At the r²SCAN level, tantalum monoarsenide in Pnma, orthorhombic shows a volume of 17.8 Å³/atom.

According to r2SCAN+D3(BJ), SbGaSe2Te in R3m has a volume of 28.2 Å³/atom.